Relaxed structures from a DFT study of interstitial C next to interstitial F in SiC (P63mc)

They can include metastable forms and reference structures, such as a clean host or a free molecule. Learned potentials proposed many of the starting structures, and made any amorphous part.

A periodic cell (C201FSi200, charge -1), relaxed in r2SCAN:
402
Lattice="15.3894 0 0 -7.6947 13.3276 0 0 0 20.1543" pbc="T T T"
Si 0 0 0
Si 3.077 0 0
Si 6.156 -0.001 -0.002
Si 12.311 -0.001 -0.002
Si -1.538 2.667 -0.001
Si 1.539 2.667 0.002
Si 4.615 2.667 -0.001
Si -3.076 5.332 -0.002
Si 0.001 5.333 0.002
Si 3.077 5.333 0.002
Si 6.154 5.332 -0.002
Si -1.538 7.997 0
Si 1.539 7.997 0.002
Si 4.616 7.997 0
Si -6.156 10.661 -0.001
Si -3.077 10.661 -0.001
Si 0 10.662 0.001
Si 3.077 10.662 0.001
Si 6.155 10.661 -0.001
C 0.001 0 1.886
C 3.077 0 1.886
C -1.536 2.667 1.884
C 1.539 2.666 1.889
C 4.614 2.667 1.884
C 7.693 2.665 1.88
C 10.774 2.665 1.88
C -3.076 5.333 1.884
C 0 5.332 1.89
C 3.077 5.332 1.89
C 6.153 5.333 1.884
C 9.233 5.334 1.882
C -4.613 7.999 1.881
C -1.539 7.997 1.889
C 1.539 7.997 1.89
C 4.616 7.997 1.889
C 7.691 7.999 1.881
C -6.156 10.662 1.886
C -3.078 10.661 1.886
C 0 10.662 1.889
C 3.077 10.662 1.889
C 6.155 10.661 1.886
C -1.54 13.326 1.884
C 1.539 13.326 1.883
C 4.617 13.326 1.884
Si 0 1.777 2.518
Si 3.077 1.777 2.518
Si 6.152 1.776 2.511
Si 9.233 1.776 2.51
Si 12.315 1.776 2.511
Si -1.539 4.443 2.52
Si 1.539 4.443 2.522
Si 4.616 4.443 2.52
Si 7.692 4.443 2.511
Si 10.774 4.443 2.511
Si -3.078 7.108 2.519
Si 0 7.109 2.522
Si 3.077 7.109 2.522
Si 6.156 7.108 2.519
Si 9.233 7.118 2.504
Si -4.616 9.774 2.517
Si -1.539 9.774 2.52
Si 1.539 9.775 2.522
Si 4.616 9.774 2.52
Si 7.694 9.774 2.517
Si -6.156 12.439 2.518
Si -3.079 12.438 2.516
Si 0 12.44 2.518
Si 3.077 12.44 2.518
Si 6.157 12.438 2.516
C 0.001 1.775 4.41
C 3.076 1.775 4.41
C 6.146 1.774 4.395
C 9.233 1.774 4.396
C 12.321 1.774 4.395
C -1.539 4.442 4.414
C 1.539 4.442 4.415
C 4.616 4.442 4.414
C 7.694 4.443 4.399
C 10.773 4.443 4.399
C -3.078 7.107 4.415
C 0 7.108 4.416
C 3.077 7.108 4.416
C 6.156 7.107 4.415
C 9.233 7.131 4.385
C -4.616 9.776 4.41
C -1.539 9.774 4.414
C 1.539 9.775 4.416
C 4.617 9.774 4.414
C 7.693 9.776 4.41
C -6.156 12.438 4.41
C -3.082 12.437 4.406
C -0.001 12.44 4.412
C 3.079 12.44 4.412
C 6.159 12.437 4.406
Si 0.001 -0.001 5.035
Si 3.076 -0.001 5.035
Si 6.149 0 5.03
Si 9.233 0.003 5.04
Si 12.318 0 5.03
Si -1.538 2.662 5.038
Si 1.539 2.663 5.037
Si 4.615 2.662 5.038
Si 7.688 2.656 5.016
Si 10.779 2.656 5.016
Si -0.001 5.33 5.041
Si 3.078 5.33 5.041
Si 6.158 5.327 5.041
Si 12.308 5.327 5.041
Si 9.233 5.36 4.991
Si -4.617 8.001 5.035
Si -1.54 7.997 5.04
Si 1.539 7.998 5.04
Si 4.617 7.997 5.04
Si 7.694 8.001 5.035
Si -6.156 10.662 5.036
Si -3.079 10.664 5.036
Si -0.001 10.665 5.04
Si 3.078 10.665 5.04
Si 6.157 10.664 5.036
C 9.233 5.412 6.841
C 9.233 -0.001 6.927
C 7.688 2.647 6.88
C 10.779 2.647 6.88
C -1.535 2.663 6.922
C 1.539 2.662 6.922
C 4.613 2.663 6.922
C 0.001 5.331 6.929
C 3.077 5.331 6.929
C 6.156 5.326 6.932
C 12.311 5.326 6.932
C -4.612 8.004 6.925
C -1.539 7.998 6.928
C 1.539 7.999 6.928
C 4.616 7.998 6.928
C 7.69 8.004 6.925
C -6.156 10.661 6.925
C -3.08 10.664 6.924
C -0.001 10.665 6.927
C 3.079 10.665 6.927
C 6.157 10.664 6.924
C -7.691 13.324 6.922
C -4.621 13.324 6.922
C -1.553 13.323 6.909
C 4.63 13.323 6.909
Si 9.233 3.666 7.433
Si 7.679 0.892 7.538
Si 10.788 0.891 7.538
Si 7.694 6.216 7.546
Si 10.772 6.216 7.546
Si 1.539 0.886 7.556
Si 4.61 0.889 7.554
Si 13.856 0.889 7.554
Si 0.002 3.55 7.558
Si 3.075 3.55 7.558
Si 6.162 3.546 7.576
Si 12.305 3.546 7.576
Si -1.539 6.219 7.559
Si 1.539 6.222 7.558
Si 4.617 6.219 7.559
Si -3.078 8.89 7.554
Si 0 8.89 7.558
Si 3.078 8.89 7.558
Si 6.156 8.89 7.554
Si 9.233 8.884 7.555
Si -4.618 11.55 7.555
Si 7.696 11.55 7.555
Si -1.543 11.555 7.554
Si 1.539 11.558 7.561
Si 4.62 11.555 7.554
C 8.548 3.781 9.174
C 9.919 3.781 9.174
C 7.614 0.858 9.414
C 10.853 0.858 9.414
C 1.539 0.884 9.454
C 4.586 0.881 9.454
C 13.881 0.881 9.454
C 0.04 3.559 9.453
C 3.037 3.559 9.453
C 5.999 3.551 9.467
C 12.468 3.551 9.467
C -1.524 6.234 9.453
C 1.539 6.232 9.453
C 4.601 6.234 9.453
C 7.662 6.265 9.451
C 10.804 6.265 9.451
C -3.07 8.895 9.452
C 0.003 8.897 9.453
C 3.074 8.897 9.453
C 6.147 8.895 9.452
C 9.233 8.887 9.455
C -4.621 11.545 9.454
C -1.551 11.541 9.452
C 4.629 11.541 9.452
C 7.698 11.545 9.454
C 1.539 11.565 9.453
Si 9.233 0.038 10.069
Si 7.491 2.629 10.148
Si 10.975 2.629 10.148
Si -1.459 2.657 10.087
Si 1.539 2.663 10.08
Si 4.537 2.657 10.087
Si -3.043 5.324 10.075
Si 0.01 5.334 10.075
Si 3.068 5.334 10.075
Si 6.121 5.324 10.075
Si 9.233 5.478 10.081
Si -4.602 8.027 10.083
Si -1.531 8.006 10.075
Si 1.539 8.007 10.075
Si 4.608 8.006 10.075
Si 7.679 8.027 10.083
Si -6.156 10.661 10.077
Si -3.079 10.662 10.077
Si 0.002 10.676 10.075
Si 3.075 10.676 10.075
Si 6.156 10.662 10.077
Si -7.684 13.32 10.079
Si -4.628 13.32 10.079
Si -1.572 13.313 10.069
Si 4.649 13.313 10.069
F 9.233 2.056 10.644
C 6.142 0.001 11.972
C 12.325 0.001 11.972
C -1.498 2.659 11.982
C 1.539 2.662 11.973
C 4.575 2.659 11.982
C -3.06 5.345 11.967
C 0.005 5.335 11.967
C 3.072 5.335 11.967
C 6.138 5.345 11.967
C 9.233 5.308 11.951
C -4.616 7.998 11.972
C -1.535 8.004 11.966
C 1.539 8.004 11.966
C 4.612 8.004 11.966
C 7.693 7.998 11.972
C -3.082 10.66 11.969
C -0.003 10.667 11.967
C 3.081 10.667 11.967
C 6.159 10.66 11.969
C 9.233 10.658 11.969
C -7.689 13.322 11.973
C -4.624 13.322 11.973
C 1.539 13.309 11.986
C 7.575 2.69 12.067
C 10.892 2.69 12.067
Si 0.016 1.771 12.61
Si 3.061 1.771 12.61
Si 6.1 1.773 12.642
Si 9.233 1.802 12.569
Si 12.367 1.773 12.642
Si -1.527 4.44 12.599
Si 1.539 4.441 12.598
Si 4.605 4.44 12.599
Si 7.661 4.448 12.61
Si 10.806 4.448 12.61
Si -3.069 7.114 12.595
Si 0.002 7.112 12.595
Si 3.075 7.112 12.595
Si 6.146 7.114 12.595
Si 9.233 7.104 12.596
Si -4.618 9.774 12.602
Si -1.537 9.778 12.595
Si 1.539 9.782 12.594
Si 4.614 9.778 12.595
Si 7.695 9.774 12.602
Si -6.156 12.433 12.602
Si -3.082 12.436 12.6
Si -0.001 12.445 12.6
Si 3.078 12.445 12.6
Si 6.159 12.436 12.6
C 0.007 1.773 14.505
C 3.071 1.773 14.505
C 6.134 1.767 14.528
C 9.233 1.782 14.493
C 12.333 1.767 14.528
C -1.537 4.441 14.498
C 1.539 4.441 14.496
C 4.614 4.441 14.498
C 7.693 4.454 14.505
C 10.774 4.454 14.505
C -3.074 7.11 14.493
C 0.001 7.109 14.493
C 3.076 7.109 14.493
C 6.152 7.11 14.493
C 9.233 7.106 14.49
C -4.618 9.772 14.497
C -1.539 9.775 14.494
C 1.539 9.778 14.493
C 4.616 9.775 14.494
C 7.695 9.772 14.497
C -6.156 12.435 14.499
C -3.083 12.435 14.498
C -0.005 12.443 14.499
C 3.083 12.443 14.499
C 6.16 12.435 14.498
Si 9.233 0.009 15.111
Si -1.53 2.664 15.13
Si 1.539 2.664 15.124
Si 4.607 2.664 15.13
Si 7.693 2.663 15.112
Si 10.774 2.663 15.112
Si -3.075 5.333 15.119
Si 0.001 5.332 15.117
Si 3.077 5.332 15.117
Si 6.153 5.333 15.119
Si 9.233 5.332 15.122
Si -4.615 7.995 15.114
Si -1.537 7.999 15.115
Si 1.539 8 15.114
Si 4.614 7.999 15.115
Si 7.693 7.995 15.114
Si -6.156 10.66 15.119
Si -3.079 10.661 15.117
Si 0 10.667 15.115
Si 3.078 10.667 15.115
Si 6.156 10.661 15.117
Si -7.693 13.324 15.121
Si -4.619 13.324 15.121
Si -1.545 13.322 15.128
Si 4.623 13.322 15.128
C 9.233 0.001 17.005
C -1.534 2.668 17.016
C 1.539 2.667 17.012
C 4.611 2.668 17.016
C 7.692 2.667 17.006
C 10.775 2.667 17.006
C -3.075 5.333 17.008
C 0.001 5.333 17.007
C 3.076 5.333 17.007
C 6.152 5.333 17.008
C 9.233 5.332 17.01
C -4.617 7.995 17.004
C -1.538 7.997 17.005
C 1.539 7.998 17.005
C 4.615 7.997 17.005
C 7.694 7.995 17.004
C -6.156 10.661 17.008
C -3.078 10.661 17.007
C 0 10.662 17.006
C 3.078 10.662 17.006
C 6.156 10.661 17.007
C -7.694 13.326 17.01
C -4.618 13.326 17.01
C -1.541 13.324 17.015
C 4.619 13.324 17.015
Si 1.539 0.889 17.639
Si 4.615 0.888 17.64
Si 7.695 0.889 17.634
Si 10.772 0.889 17.634
Si 13.851 0.888 17.64
Si 0.002 3.557 17.642
Si 3.076 3.557 17.642
Si 6.154 3.554 17.636
Si 9.233 3.553 17.633
Si 12.312 3.554 17.636
Si -1.537 6.221 17.636
Si 1.539 6.222 17.636
Si 4.615 6.221 17.636
Si 7.693 6.219 17.636
Si 10.773 6.219 17.636
Si -3.077 8.884 17.634
Si 0 8.886 17.636
Si 3.077 8.886 17.636
Si 6.155 8.884 17.634
Si 9.233 8.884 17.634
Si -4.617 11.549 17.637
Si -1.539 11.549 17.639
Si 4.616 11.549 17.639
Si 7.694 11.549 17.637
Si 1.539 11.552 17.634
C 1.539 0.89 19.533
C 4.616 0.889 19.533
C 7.694 0.888 19.529
C 10.773 0.888 19.529
C 13.851 0.889 19.533
C 0.002 3.557 19.534
C 3.076 3.557 19.534
C 6.154 3.555 19.53
C 9.233 3.554 19.528
C 12.313 3.555 19.53
C -1.537 6.221 19.531
C 1.539 6.221 19.532
C 4.615 6.221 19.531
C 7.693 6.22 19.529
C 10.774 6.22 19.529
C -3.077 8.885 19.528
C 0 8.885 19.531
C 3.077 8.885 19.531
C 6.154 8.885 19.528
C 9.233 8.884 19.529
C -4.617 11.55 19.532
C -1.539 11.549 19.532
C 1.539 11.55 19.53
C 4.616 11.549 19.532
C 7.694 11.55 19.532
Si 7.694 2.666 20.15
Si 10.773 2.666 20.15
Si 9.233 0 20.151
Si 9.233 5.331 20.15
Si -4.615 7.997 20.15
Si 7.692 7.997 20.15

A periodic cell (C201FSi200, charge -2, net moment 1 μB), relaxed in r2SCAN:
402
Lattice="15.3894 0 0 -7.6947 13.3276 0 0 0 20.1543" pbc="T T T"
Si 3.077 -0.001 -0.002
Si 6.156 0 0
Si 9.233 0 0
Si 12.312 -0.001 -0.002
Si 4.617 2.668 -0.001
Si 7.694 2.667 0.002
Si 10.771 2.668 -0.001
Si -3.079 5.331 0
Si 3.078 5.331 0
Si 6.156 5.333 0.003
Si 9.233 5.333 0.003
Si -4.617 7.996 0.001
Si 4.617 7.996 0.001
Si 7.694 7.997 0.002
Si -6.157 10.662 0.001
Si -3.079 10.66 0
Si 0 10.661 -0.001
Si 3.078 10.66 0
Si 6.156 10.662 0.001
C 6.156 0 1.885
C 9.233 0 1.885
C 1.54 2.665 1.88
C 4.619 2.668 1.884
C 7.694 2.667 1.888
C 10.77 2.668 1.884
C 13.849 2.665 1.88
C -3.08 5.332 1.885
C 0 5.333 1.883
C 3.079 5.332 1.885
C 6.156 5.332 1.89
C 9.233 5.332 1.89
C -4.617 7.997 1.889
C -1.542 7.998 1.882
C 1.541 7.998 1.882
C 4.617 7.997 1.889
C 7.694 7.997 1.89
C -6.156 10.661 1.888
C -3.078 10.661 1.886
C 0 10.662 1.885
C 3.078 10.661 1.886
C 6.156 10.661 1.888
C -7.695 13.326 1.883
C -4.617 13.326 1.883
C 4.616 13.326 1.883
Si 0 1.776 2.515
Si 3.081 1.776 2.513
Si 6.155 1.778 2.519
Si 9.233 1.778 2.519
Si 12.308 1.776 2.513
Si -1.54 4.442 2.518
Si 1.54 4.442 2.518
Si 4.616 4.443 2.523
Si 7.694 4.443 2.523
Si 10.773 4.443 2.523
Si -3.077 7.107 2.522
Si 0 7.114 2.511
Si 3.077 7.107 2.522
Si 6.155 7.109 2.524
Si 9.234 7.109 2.524
Si -4.617 9.774 2.522
Si -1.539 9.774 2.519
Si 1.539 9.774 2.519
Si 4.616 9.774 2.522
Si 7.694 9.775 2.523
Si -6.156 12.44 2.52
Si -3.077 12.439 2.516
Si 0 12.439 2.518
Si 3.077 12.439 2.516
Si 6.156 12.44 2.52
C 0 1.773 4.396
C 3.087 1.773 4.395
C 6.157 1.776 4.409
C 9.232 1.776 4.409
C 12.302 1.773 4.395
C -1.539 4.442 4.403
C 1.539 4.442 4.403
C 4.616 4.443 4.415
C 7.694 4.443 4.416
C 10.773 4.443 4.415
C -3.077 7.107 4.416
C 0 7.124 4.392
C 3.077 7.107 4.416
C 6.155 7.109 4.417
C 9.234 7.109 4.417
C -4.616 9.774 4.414
C -1.539 9.776 4.41
C 1.539 9.776 4.41
C 4.616 9.774 4.414
C 7.694 9.775 4.416
C -6.155 12.44 4.411
C -3.074 12.437 4.405
C 0 12.439 4.409
C 3.073 12.437 4.405
C 6.154 12.44 4.411
Si 0 0.005 5.043
Si 3.085 0.001 5.032
Si 6.157 0 5.036
Si 9.232 0 5.036
Si 12.304 0.001 5.032
Si 1.543 2.655 5.028
Si 4.616 2.663 5.042
Si 7.694 2.663 5.039
Si 10.773 2.663 5.041
Si 13.846 2.655 5.028
Si -3.072 5.326 5.049
Si 3.071 5.326 5.049
Si 6.153 5.33 5.043
Si 9.235 5.33 5.043
Si 0 5.35 5.016
Si -4.614 7.996 5.043
Si -1.537 7.999 5.04
Si 1.537 7.999 5.04
Si 4.614 7.996 5.043
Si 7.694 7.998 5.042
Si -6.155 10.666 5.042
Si -3.076 10.664 5.038
Si 0 10.663 5.037
Si 3.075 10.664 5.038
Si 6.154 10.666 5.042
C 6.159 -0.001 6.922
C 9.229 -0.001 6.922
C 1.542 2.645 6.883
C 13.847 2.645 6.883
C 4.619 2.665 6.922
C 7.694 2.664 6.922
C 10.77 2.665 6.922
C -3.075 5.327 6.935
C 3.075 5.327 6.935
C 6.156 5.332 6.93
C 9.233 5.332 6.93
C 0 5.396 6.863
C -4.617 7.998 6.929
C -1.543 8.006 6.924
C 1.542 8.006 6.924
C 4.616 7.998 6.929
C 7.694 8 6.928
C -6.155 10.664 6.927
C -3.076 10.665 6.923
C 0 10.665 6.923
C 3.075 10.665 6.923
C 6.154 10.664 6.927
C -4.602 13.322 6.907
C 4.602 13.322 6.907
C 7.694 13.325 6.927
Si 1.555 0.894 7.541
Si 13.834 0.894 7.541
Si 0 3.648 7.518
Si 4.621 0.892 7.554
Si 7.694 0.889 7.556
Si 10.768 0.892 7.554
Si 3.06 3.545 7.583
Si 12.329 3.545 7.583
Si 6.155 3.55 7.559
Si 9.234 3.55 7.559
Si -1.534 6.217 7.565
Si 1.533 6.217 7.565
Si 4.612 6.218 7.563
Si 7.694 6.221 7.56
Si 10.777 6.218 7.563
Si -3.075 8.89 7.557
Si 0 8.886 7.557
Si 3.074 8.89 7.557
Si 6.154 8.89 7.56
Si 9.235 8.89 7.56
Si -4.612 11.556 7.555
Si -1.538 11.552 7.556
Si 1.538 11.552 7.556
Si 4.612 11.556 7.555
Si 7.694 11.559 7.563
C -0.723 3.804 9.23
C 0.722 3.804 9.23
C 1.624 0.846 9.413
C 13.764 0.846 9.413
C 4.647 0.883 9.454
C 7.694 0.887 9.455
C 10.742 0.883 9.454
C 3.243 3.555 9.465
C 6.198 3.56 9.453
C 9.191 3.56 9.453
C 12.146 3.555 9.465
C 4.628 6.235 9.455
C 7.694 6.232 9.454
C 10.761 6.235 9.455
C -1.568 6.302 9.454
C 1.567 6.302 9.454
C -3.09 8.907 9.453
C 0 8.904 9.454
C 3.089 8.907 9.453
C 6.158 8.897 9.454
C 9.23 8.897 9.454
C -4.605 11.541 9.452
C 4.604 11.541 9.452
C -1.536 11.551 9.454
C 1.536 11.551 9.454
C 7.694 11.564 9.454
Si 0 5.398 10.044
Si 0 0.044 10.069
Si 1.736 2.633 10.132
Si 13.653 2.633 10.132
Si 4.695 2.662 10.085
Si 7.694 2.666 10.079
Si 10.694 2.661 10.085
Si 3.086 5.33 10.066
Si 6.16 5.336 10.073
Si 9.229 5.336 10.073
Si 12.302 5.33 10.066
Si -4.622 8.007 10.073
Si -1.552 8.036 10.078
Si 1.552 8.036 10.078
Si 4.621 8.007 10.073
Si 7.694 8.007 10.073
Si -6.158 10.677 10.073
Si -3.079 10.666 10.076
Si 0 10.667 10.076
Si 3.078 10.666 10.076
Si 6.158 10.677 10.073
Si -4.586 13.312 10.068
Si -1.53 13.324 10.077
Si 1.529 13.324 10.077
Si 4.586 13.312 10.068
F 0 2.013 10.638
C 0 5.308 11.947
C 4.657 2.659 11.982
C 7.694 2.663 11.973
C 10.732 2.659 11.982
C 3.091 5.345 11.964
C 6.16 5.335 11.967
C 9.229 5.335 11.967
C 12.298 5.345 11.964
C -4.62 8.004 11.966
C -1.539 8.003 11.971
C 1.539 8.003 11.971
C 4.619 8.004 11.966
C 7.694 8.003 11.966
C -6.152 10.664 11.967
C -3.074 10.661 11.97
C 0 10.662 11.97
C 3.073 10.661 11.97
C 6.151 10.664 11.967
C -4.603 13.326 11.973
C -1.533 13.324 11.973
C 1.532 13.324 11.973
C 4.602 13.326 11.973
C 7.694 13.299 11.99
C 1.656 2.683 12.062
C 13.733 2.683 12.062
Si 0 1.799 12.559
Si 3.128 1.773 12.638
Si 6.17 1.773 12.608
Si 9.219 1.773 12.608
Si 12.261 1.773 12.638
Si -1.563 4.446 12.595
Si 1.562 4.446 12.595
Si 4.622 4.441 12.593
Si 7.694 4.442 12.595
Si 10.767 4.441 12.593
Si -3.082 7.112 12.589
Si 0 7.094 12.581
Si 3.081 7.112 12.589
Si 6.156 7.112 12.592
Si 9.233 7.112 12.592
Si -4.617 9.777 12.593
Si -1.537 9.773 12.599
Si 1.537 9.773 12.599
Si 4.617 9.777 12.593
Si 7.694 9.782 12.592
Si -6.155 12.443 12.598
Si -3.075 12.437 12.599
Si 0 12.435 12.601
Si 3.074 12.437 12.599
Si 6.155 12.443 12.598
C 0 1.781 14.491
C 3.1 1.766 14.527
C 6.163 1.773 14.505
C 9.226 1.773 14.505
C 12.289 1.766 14.527
C 4.618 4.441 14.496
C 7.694 4.442 14.495
C 10.771 4.441 14.496
C -1.541 4.451 14.501
C 1.54 4.451 14.501
C -3.081 7.11 14.491
C 0 7.105 14.486
C 3.08 7.11 14.491
C 6.156 7.109 14.492
C 9.233 7.109 14.492
C -4.617 9.775 14.493
C -1.538 9.773 14.497
C 1.537 9.773 14.497
C 4.616 9.775 14.493
C 7.694 9.777 14.492
C -6.15 12.441 14.5
C -3.073 12.435 14.499
C 0 12.436 14.499
C 3.072 12.435 14.499
C 6.15 12.441 14.5
Si 0 0.01 15.107
Si 1.54 2.663 15.106
Si 4.625 2.664 15.127
Si 7.694 2.665 15.122
Si 10.764 2.664 15.127
Si 13.849 2.663 15.106
Si -3.078 5.331 15.114
Si 0 5.33 15.115
Si 3.077 5.331 15.114
Si 6.155 5.331 15.114
Si 9.234 5.331 15.114
Si -4.617 7.998 15.112
Si -1.539 7.993 15.109
Si 1.538 7.993 15.109
Si 4.617 7.998 15.112
Si 7.694 7.999 15.112
Si -6.155 10.667 15.114
Si -3.077 10.66 15.116
Si 0 10.66 15.117
Si 3.076 10.66 15.116
Si 6.155 10.667 15.114
Si -4.611 13.322 15.127
Si -1.537 13.325 15.12
Si 1.537 13.325 15.12
Si 4.61 13.322 15.127
C 0 0 17.004
C 6.156 -0.001 17.01
C 9.233 -0.001 17.01
C 1.541 2.666 17.005
C 4.622 2.668 17.015
C 7.694 2.668 17.012
C 10.767 2.668 17.015
C 13.848 2.666 17.005
C 0 5.332 17.007
C 3.08 5.332 17.006
C 6.157 5.333 17.006
C 9.232 5.333 17.006
C 12.309 5.332 17.006
C -4.618 7.997 17.004
C -1.539 7.995 17.002
C 1.538 7.995 17.002
C 4.618 7.997 17.004
C 7.694 7.997 17.004
C -6.156 10.661 17.006
C -3.078 10.66 17.007
C 0 10.661 17.008
C 3.077 10.66 17.007
C 6.155 10.661 17.006
C -4.615 13.323 17.015
C 4.614 13.323 17.015
Si 1.538 0.889 17.633
Si 4.617 0.888 17.639
Si 7.694 0.889 17.638
Si 10.772 0.888 17.639
Si 13.851 0.889 17.633
Si 0 3.552 17.631
Si 3.078 3.554 17.635
Si 6.157 3.557 17.64
Si 9.232 3.557 17.64
Si 12.311 3.554 17.635
Si -1.539 6.218 17.634
Si 1.539 6.218 17.634
Si 4.617 6.22 17.635
Si 7.694 6.221 17.635
Si 10.772 6.22 17.635
Si -3.078 8.883 17.633
Si 0 8.883 17.633
Si 3.077 8.883 17.633
Si 6.156 8.886 17.635
Si 9.233 8.886 17.635
Si -4.617 11.548 17.638
Si -1.539 11.549 17.637
Si 1.539 11.549 17.637
Si 4.617 11.548 17.638
Si 7.694 11.552 17.633
C 1.539 0.888 19.529
C 4.617 0.889 19.533
C 7.694 0.89 19.532
C 10.772 0.889 19.533
C 13.85 0.888 19.529
C 0 3.554 19.527
C 3.079 3.555 19.53
C 6.157 3.557 19.534
C 9.232 3.557 19.534
C 12.31 3.555 19.53
C -1.54 6.22 19.529
C 1.54 6.22 19.529
C 4.618 6.22 19.531
C 7.694 6.221 19.532
C 10.771 6.22 19.531
C -3.079 8.884 19.528
C 0 8.884 19.529
C 3.079 8.884 19.528
C 6.156 8.885 19.531
C 9.233 8.885 19.531
C -4.617 11.548 19.532
C -1.539 11.55 19.531
C 1.539 11.55 19.531
C 4.617 11.548 19.532
C 7.694 11.549 19.53
Si 0 -0.001 20.152
Si -1.539 2.666 20.151
Si 1.539 2.666 20.151
Si 0 5.33 20.152
Si -1.541 7.996 20.152
Si 1.54 7.996 20.152
